First-principles data

Q: What does r2SCAN+rVV10 with HSE06 band edges give for Pbcn Mo2C(101) on R-3m CuAlO2(01-12) (remark: this method failed a lab check: a barrier's change between two metals on one substrate)?
A: The E_c − E_F at the interface is 2.02 eV and the E_F − E_v at the interface is 1.48 eV.